First-principles data

LAK on r2SCAN geometries run on am-InGaZnO4, In atom (with a share of the trapped electrons; neighbours O at 2.10, 2.31 and 2.43 Å; nearest metal Zn at 2.64 Å; 2.85 Å from the defect) at interstitial H (charge -1; as a hydroxyl; nearest metals Ga at 2.3 Å, Ga at 2.5 Å, Zn at 2.8 Å, In at 2.9 Å and In at 3.0 Å) (remark: such values missed their lab check, which had only other elements; a learned potential made the glass; it may ionize in a larger cell; metals trap two of the electrons, and in HSE06 such forms are almost never as stable as charge +1; includes a lasting rearrangement of the glass) finished: ¹¹⁵In NMR quadrupolar coupling parameter C_Q = -440 MHz, quadrupolar asymmetry = 0.51